Computed values

| Crystal | Symmetry | Case | Method | Remark | Result | lab value |
|---|---|---|---|---|---|---|
| ordered PbSe0.8Te0.2 | R-3m | under an applied pressure of 6 GPa | PBEsol | - | mean atomic volume 27 Å3/atom | - |
| manganese metasilicate | R-3 | - | HSE06+BSE | - | lowest direct exciton binding energy 1.162 eV; optical gap (lowest bright exciton) 4.139 eV; BSE refractive index at 589 nm 1.876 | MnSiO3 (rhodonite, P-1): refractive index 1.733 (at 589 nm) |
| AlGa3As2Sb2 | C2 | - | r2SCAN | doubtful | effective mass of electrons 0.06 m_e | - |
| KCdPO4 | I-4 | - | WC | - | formation energy per atom -2.0 eV/atom | - |